DFT results

| compound | space group | system | method | calculated E<sub>gap</sub> [eV] |
|---|---|---|---|---|
| NbNa<sub>2</sub>NO<sub>6</sub> | R32, #155 | 7.5 GPa | HSE06@PBE | 3.06 |